Calculated properties

1. SiO2 on the polar faces of GaN, Ga atom (bonded to 3 N at 1.86 Å; 2.4 Å from the defect's centre; 3.2 Å into the GaN from the interface at the Ga face (0001) of GaN) at an N vacancy (charge +3; 3.9 Å into the GaN from the interface at the Ga face (0001) of GaN) in a stack: r2SCAN ΔSCF on HSE06 geometries (remark: atoms' shifts narrowly missed their lab check; one small model of the interface; an unsure alignment; a final state kept from drawing electrons into an empty level) Ga 2p binding energy shift with respect to the same atom without the defect 1.90 eV
2. GaP, $\mathrm{Si_{Ga}}$–$\mathrm{V_{P}}$ pair, charge 0, atom: Ga with 3 P at 2.40 to 2.55 Å and 1 Ga at 2.77 Å, 1.9 Å from the defect: HSE06 ΔSCF on r2SCAN geometries (remark: such values missed their lab check, which had only other elements; one k-point can split like atoms by about 0.3 eV) Ga 2p core-level binding energy shift from the defect-free crystal -0.28 eV
3. amorphous indium gallium zinc oxide with an atomic ratio of In:Ga:Zn = 1:1:2, Ga atom (neighbours O at 1.82, 1.85 and 1.87 Å; H at 1.65 Å; nearest metal Ga at 3.00 Å; 1.65 Å from the defect) at an O vacancy holding two H (charge +2; as one H on metal and a hydroxyl; the missing O was bonded to 1 Ga and 2 Zn; nearest metals Ga at 1.9 Å, Zn at 2.0 Å, Zn at 2.5 Å, Ga at 3.3 Å and Zn at 3.4 Å): LAK ΔSCF on r2SCAN geometries (remark: not checked against measurements; a learned potential made the glass; without the cell's charged background, about 0.2 eV higher per unit of positive charge) ΔE$_B$(Ga 2p) with respect to the pristine-film Ga average 0.32 eV
4. amorphous Ga-Zn-O with Ga:Zn = 1:1, Ga atom (neighbours O at 1.80, 1.83 and 1.89 Å; H at 1.65 Å; nearest metal Zn at 3.11 Å; 1.65 Å from the defect) at an O vacancy holding one H (charge -1; as H on metal; the missing O was bonded to 2 Ga and 2 Zn; nearest metals Ga at 1.7 Å, Zn at 2.1 Å, Ga at 2.3 Å, Zn at 2.4 Å and Zn at 2.8 Å): HSE06 ΔSCF on r2SCAN geometries (remark: not checked against measurements; a learned potential made the glass; it may ionize in a larger cell; metals trap two of the electrons; without the cell's charged background, about 0.2 eV higher per unit of positive charge) ΔE$_B$(Ga 2p) with respect to the pristine-film Ga average -0.21 eV
5. amorphous In-Ga-O with In:Ga = 1:5, Ga atom (neighbours O at 1.83, 1.83 and 1.88 Å; H at 1.52 Å; nearest metal Ga at 2.78 Å; 1.52 Å from the defect) at interstitial H (charge -1; as H on metal; nearest metals Ga at 1.5 Å, In at 2.3 Å, Ga at 2.3 Å, Ga at 3.5 Å and Ga at 3.5 Å): r2SCAN ΔSCF (remark: not checked against measurements; a learned potential made the glass; usually not the lowest form at this charge; includes a lasting rearrangement of the glass; without the cell's charged background, about 0.2 eV higher per unit of positive charge) ΔE$_B$(Ga 2p) with respect to the pristine-film Ga average 0.07 eV
6. amorphous In-Ga-O with In:Ga = 1:1, metal atom (of those within 4 Å) whose 1s level changes most at an O vacancy (charge +2): r2SCAN ΔSCF (remark: not checked against measurements; a learned potential made the glass; without the cell's charged background, about 0.2 eV higher per unit of positive charge; some sites include a lasting rearrangement of the glass) Ga 2p ⟨ΔE$_b$⟩ over 11 Ga sites (zero at the mean Ga binding energy of the film without defects) 0.11 eV, ΔE$_B$(Ga 2p) relative to the Ga average in the defect-free film (minimum of 11 Ga sites) -0.69 eV, Ga 2p BE shift vs. the defect-free film's Ga mean (highest of 11 sites occupied by Ga) 0.76 eV, average Ga 2p chemical shift for gallium bonded to 4 O (5 sites, relative to the mean gallium binding energy in the defect-free film) 0.43 eV, average Ga 2p chemical shift for gallium bonded to 5 O (6 sites, relative to the mean gallium binding energy in the defect-free film) -0.17 eV
7. slab of GaN with Si$_3$N$_4$-covered polar faces, Ga atom (bonded to 3 N at 1.96 to 2.09 Å and 1 Ga at 2.65 Å; 1.8 Å from the defect's centre; 6.2 Å into the GaN from the interface at the Ga face (0001) of GaN) at an N vacancy (charge -1; 6.0 Å into the GaN from the interface at the N face (000-1) of GaN) in a stack: r2SCAN ΔSCF on HSE06 geometries (remark: atoms' shifts narrowly missed their lab check; one small model of the interface) ΔE$_B$(Ga 2p) with respect to the mean E$_B$ inside the GaN without the defect -0.80 eV
8. amorphous indium gallium zinc oxide with an atomic ratio of In:Ga:Zn = 3:2:1, Ga atom (neighbours O at 1.81, 1.82, 1.85 and 1.88 Å; nearest metal Ga at 2.93 Å), defect-free, quenched sample 4: LAK ΔSCF on r2SCAN geometries (remark: not checked against measurements; a learned potential made the glass) ΔE$_B$(Ga 2p) with respect to the pristine-film Ga average -0.03 eV
9. amorphous Ga-Zn oxide (Ga:Zn = 5:1), Ga atom (neighbours O at 1.84, 1.84 and 1.88 Å; H at 1.55 Å; nearest metal Zn at 3.01 Å; 1.55 Å from the defect) at an O vacancy with one H 3.9 Å away (charge -1; as H on metal; the missing O was bonded to 2 Ga and 2 Zn; the metals nearest to the vacant site are Ga at 1.4 Å, Ga at 1.7 Å, Ga at 2.1 Å, Ga at 3.0 Å and Ga at 3.6 Å): r2SCAN ΔSCF (remark: not checked against measurements; a learned potential made the glass; metals trap two of the electrons; without the cell's charged background, about 0.2 eV higher per unit of positive charge) ΔE$_B$(Ga 2p) with respect to the pristine-film Ga average -0.33 eV
10. amorphous Ga-Zn-O with Ga:Zn = 2:1, Ga atom (neighbours O at 1.83, 1.86 and 1.87 Å; H at 1.57 Å; nearest metal Ga at 2.98 Å; 1.57 Å from the defect) at an O vacancy holding one H (charge -1; as H on metal; the missing O was bonded to 2 Ga and 1 Zn; nearest metals Ga at 1.7 Å, Zn at 2.0 Å, Ga at 2.5 Å, Zn at 3.0 Å and Ga at 3.1 Å): LAK ΔSCF on r2SCAN geometries (remark: not checked against measurements; a learned potential made the glass; metals trap two of the electrons; without the cell's charged background, about 0.2 eV higher per unit of positive charge) ΔE$_B$(Ga 2p) with respect to the pristine-film Ga average -0.07 eV
11. amorphous In-Ga-Zn oxide (In:Ga:Zn = 2:1:2), nearest metal to an H on metal at an O vacancy holding one H (charge +1): HSE06 ΔSCF on r2SCAN geometries (remark: not checked against measurements; a learned potential made the glass; without the cell's charged background, about 0.2 eV higher per unit of positive charge; some sites include a lasting rearrangement of the glass) Ga 2p ⟨ΔE$_b$⟩ over 9 Ga sites (zero at the mean Ga binding energy of the film without defects) 0.34 eV, ΔE$_B$(Ga 2p) relative to the Ga average in the defect-free film (minimum of 9 Ga sites) 0.13 eV, Ga 2p BE shift vs. the defect-free film's Ga mean (highest of 9 sites occupied by Ga) 0.51 eV, In 3d ⟨ΔE$_b$⟩ over 4 In sites (zero at the mean In binding energy of the film without defects) 0.07 eV, ΔE$_B$(In 3d) relative to the In average in the defect-free film (minimum of 4 In sites) -0.15 eV, In 3d BE shift vs. the defect-free film's In mean (highest of 4 sites occupied by In) 0.31 eV
12. amorphous indium gallium zinc oxide with an atomic ratio of In:Ga:Zn = 5:1:6, Ga atom (with a share of the trapped electrons; neighbours O at 1.86, 1.92 and 2.08 Å; nearest metal Zn at 2.40 Å; 2.67 Å from the defect) at an O vacancy holding one H (charge -1; as H on metal; the missing O was bonded to 3 In and 1 Ga; nearest metals In at 2.2 Å, In at 2.6 Å, Ga at 2.7 Å, In at 2.8 Å and In at 3.3 Å): LAK ΔSCF on r2SCAN geometries (remark: not checked against measurements; a learned potential made the glass; it may ionize in a larger cell; metals trap two of the electrons, and in HSE06 such forms are almost never as stable as charge +1; without the cell's charged background, about 0.2 eV higher per unit of positive charge) ΔE$_B$(Ga 2p) with respect to the pristine-film Ga average -0.84 eV
13. rutile GeO2 (P42/mnm), Ga on Ge's site next to Sb on Ge's site, charge 0, atom: Ga with 6 O at 1.90 to 1.97 Å, part of the defect: HSE06 ΔSCF on r2SCAN geometries (remark: such values missed their lab check, which had only other elements) Ga 2p core-level binding energy shift relative to substitutional Ga on the Ge site in charge state -1 0.43 eV
14. amorphous indium gallium zinc oxide with an atomic ratio of In:Ga:Zn = 5:1:3, Ga atom (neighbours O at 1.89, 1.91, 1.98 and 2.11 Å; H at 1.61 Å; nearest metal In at 2.99 Å; 1.61 Å from the defect) at an O vacancy with one H 3.8 Å away (charge -1; as H on metal; the missing O was bonded to 1 Ga and 2 Zn; the metals nearest to the vacant site are In at 1.6 Å, In at 1.8 Å, Zn at 1.9 Å, Zn at 3.5 Å and In at 3.6 Å): LAK ΔSCF on r2SCAN geometries (remark: not checked against measurements; a learned potential made the glass; it may ionize in a larger cell; metals trap two of the electrons, and in HSE06 such forms are almost never as stable as charge +1; without the cell's charged background, about 0.2 eV higher per unit of positive charge) ΔE$_B$(Ga 2p) with respect to the pristine-film Ga average 0.35 eV
15. amorphous Ga-Zn-O with Ga:Zn = 1:5, Ga atom (neighbours O at 1.82, 1.84, 1.84 and 1.85 Å; nearest metal Zn at 3.05 Å), defect-free, quenched sample 3: HSE06 ΔSCF on r2SCAN geometries (remark: not checked against measurements; a learned potential made the glass) ΔE$_B$(Ga 2p) with respect to the pristine-film Ga average 0.21 eV
16. amorphous indium gallium zinc oxide with an atomic ratio of In:Ga:Zn = 3:1:1, Ga atom (neighbours O at 1.91, 1.96, 1.97, 1.98 and 2.18 Å; H at 1.76 Å; nearest metal Zn at 2.91 Å; 1.76 Å from the defect) at interstitial H (charge -1; as H on metal; nearest metals Ga at 1.8 Å, In at 1.9 Å, Zn at 3.0 Å, In at 3.4 Å and In at 3.4 Å): LAK ΔSCF on r2SCAN geometries (remark: not checked against measurements; a learned potential made the glass; usually not the lowest form at this charge; without the cell's charged background, about 0.2 eV higher per unit of positive charge) ΔE$_B$(Ga 2p) with respect to the pristine-film Ga average -0.20 eV
17. amorphous indium gallium zinc oxide with an atomic ratio of In:Ga:Zn = 2:3:1, Ga atom (neighbours O at 1.82, 1.82, 1.85 and 1.88 Å; nearest metal Zn at 2.95 Å; 2.29 Å from the defect) at interstitial H (charge +1; as a hydroxyl; nearest metals Ga at 2.3 Å, Ga at 2.5 Å, Ga at 2.5 Å, Ga at 2.9 Å and Zn at 3.0 Å): HSE06 ΔSCF on r2SCAN geometries (remark: not checked against measurements; a learned potential made the glass; includes a lasting rearrangement of the glass; without the cell's charged background, about 0.2 eV higher per unit of positive charge) ΔE$_B$(Ga 2p) with respect to the pristine-film Ga average 0.56 eV
18. GaAs, $\mathrm{Mg_{Ga}}$–$\mathrm{Si_{As}}$ pair, charge 0, atom: Ga with 1 Si at 2.38 Å and 3 As at 2.45 to 2.51 Å, 2.4 Å from the defect: r2SCAN ΔSCF (remark: such values missed their lab check, which had only other elements; one k-point can split like atoms by about 0.3 eV; less sure, as charge may have moved towards the hole) Ga 2p core-level binding energy shift from the defect-free crystal -0.29 eV, final-state contribution to the Ga 2p core-level shift relative to the perfect crystal -0.13 eV
19. GaN(0001) with an overlayer of Al$_2$O$_3$, Ga atom (bonded to 3 N at 1.91 to 1.93 Å and 1 O at 1.99 Å; 3.9 Å from the defect's centre; 0.9 Å into the GaN from the interface at the Ga face (0001) of GaN) at an O vacancy with added H (charge +3; 2.7 Å into the amorphous Al2O3 from the interface at the Ga face (0001) of GaN) in a stack: r2SCAN ΔSCF on HSE06 geometries (remark: atoms' shifts narrowly missed their lab check; one small model of the interface; the glass has partly ordered; includes a wider rearrangement of the stack; atoms move off their sites; the passivant doesn't stay bonded at the defect) Ga 2p binding energy shift with respect to the same atom without the defect 1.18 eV
20. β-Ga$_2$O$_3$, $\mathrm{Zn_{Ga}}$–$\mathrm{V_{O}}$ pair, charge +1, on the O site with 3 Ga at 1.84 to 1.94 Å and the Ga site with 4 O at 1.84 to 1.87 Å, atom: Ga with 5 O at 1.89 to 2.02 Å, 2.2 Å from the defect: PBEsol ΔSCF on r2SCAN geometries (remark: such values missed their lab check, which had only other elements) ΔE$_B$(Ga 2p) relative to the same site in the perfect lattice 0.88 eV, Ga 2p core-level binding energy shift relative to the average over Ga sites in the perfect crystal 0.81 eV
21. Al$_{0.25}$Ga$_{0.75}$N coherently grown on (0001)-oriented GaN, Ga atom (bonded to 3 N at 1.94 Å; 2.0 Å from the defect's centre; 6.1 Å into the Al0.25Ga0.75N from the interface at the N face (000-1) of GaN) at an N vacancy (charge +1; 6.1 Å into the Al0.25Ga0.75N from the interface at the Ga face (0001) of GaN) in a stack: r2SCAN ΔSCF on HSE06 geometries (remark: atoms' shifts narrowly missed their lab check; one small model of the interface; the alloy is an ordered stand-in) Ga 2p binding energy shift with respect to the same atom without the defect 0.49 eV
22. all-amorphous Al$_2$O$_3$-on-In$_3$GaZn$_2$O$_8$ stack, Ga atom (bonded to 4 O at 1.85 to 1.93 Å; 2.4 Å from the defect's centre; 1.2 Å into the amorphous In3GaZn2O8 from the interface) at an O vacancy (charge 0; 0.6 Å into the amorphous In3GaZn2O8 from the interface) in a stack: PBEsol ΔSCF on HSE06 geometries (remark: atoms' shifts narrowly missed their lab check; one small model of the interface) Ga 2p binding energy shift relative to the average inside the defect-free amorphous In$_3$GaZn$_2$O$_8$ 0.40 eV, ΔE$_{init}$(Ga 2p) relative to the mean binding energy inside defect-free a-In$_3$GaZn$_2$O$_8$ 0.53 eV, screening contribution to the Ga 2p binding-energy shift with respect to the average inside the a-In$_3$GaZn$_2$O$_8$ without the defect -0.13 eV
23. amorphous In-Ga-O with In:Ga = 2:1, Ga atom (neighbours O at 1.94, 1.95, 1.98, 1.98 and 1.99 Å; H at 1.83 Å; nearest metal In at 2.86 Å; 1.83 Å from the defect) at an O vacancy holding one H (charge +1; as H on metal; the missing O was bonded to 2 In and 1 Ga; nearest metals In at 1.9 Å, Ga at 2.0 Å, In at 2.5 Å, In at 3.4 Å and In at 3.4 Å): HSE06 ΔSCF on r2SCAN geometries (remark: not checked against measurements; a learned potential made the glass; without the cell's charged background, about 0.2 eV higher per unit of positive charge) ΔE$_B$(Ga 2p) with respect to the pristine-film Ga average -0.31 eV